DFT results

compound	symmetry	system	theory	result
Zn<sub>2</sub>O(TeO<sub>3</sub>)	P2<sub>1</sub>3	-	hybrid DFT (HSE06)	heat of formation -1.25 eV/atom
Cu2MgSiSe4	Pmn21	-	hybrid DFT (HSE06)	net spin moment 0.00 μB/atom
Sc4GaS3	Pm-3m	spin-orbit: if heavy	DFT (r2SCAN)	300 K resistivity of 8-nm-wide square nanowires from r2SCAN, corrected for spin-orbit interaction where applicable 50.1 uOhm cm
InVO<sub>4</sub>-V	-	-	G0W0 from r²SCAN	computed target G0W0 bandgap for the scissors-shifted spectrum 3.09 eV; computed E<sub>g</sub>^G₀W₀ 3.09 eV